{"formula": "C₁₀H₈CdN₂O₄S", "sg": "P4̄2₁m", "xc": "r2SCAN+rVV10", "formation energy [eV per atom]": -0.3}
{"formula": "In₀.₀₃₃B₀.₉₆₇P", "sg": "P6₃mc", "case": "random alloy", "xc": "DFT-r2SCAN", "formation energy [eV per atom]": -0.4}
{"formula": "Sr2P", "sg": "P-3m1", "xc": "r2SCAN+rVV10", "formation energy [eV per atom]": -1.0}
{"formula": "copper rhenium oxide CuRe₂O₈", "sg": "P1̄", "xc": "r2SCAN+rVV10", "formation energy [eV per atom]": -1.5}
{"formula": "titanium carbide Ti₆C₅", "sg": "C2/m", "xc": "DFT-r2SCAN", "formation energy [eV per atom]": -1.0}
{"formula": "Ti-Cu-Bi compound TiCuBi", "sg": "Pmma", "xc": "r2SCAN+rVV10", "formation energy [eV per atom]": -0.1}
{"formula": "barium indium oxide Ba₅In₅O₁₂", "sg": "P1̄", "xc": "DFT-r2SCAN", "formation energy [eV per atom]": -2.2}
{"formula": "BaFe₂(P₂O₇)F₂", "sg": "Pmmn", "xc": "r2SCAN+U", "formation energy [eV per atom]": -2.7}
{"formula": "In₀.₁₂₅Sb₁.₈₇₅S₃", "sg": "Pnma", "case": "random alloy", "xc": "r2SCAN+rVV10", "formation energy [eV per atom]": -0.3}
{"formula": "magnesium vanadium oxide Mg₂V₄O₉", "sg": "C2/c", "xc": "DFT-r2SCAN", "formation energy [eV per atom]": -2.7}
{"formula": "Ba-Sr-Ir compound BaSr₃Ir", "sg": "Cmc2₁", "xc": "r2SCAN+rVV10", "formation energy [eV per atom]": -0.1}
{"formula": "titanium aluminum carbide Ti₄AlC₃", "sg": "P6₃/mmc", "xc": "DFT-r2SCAN", "formation energy [eV per atom]": -0.9}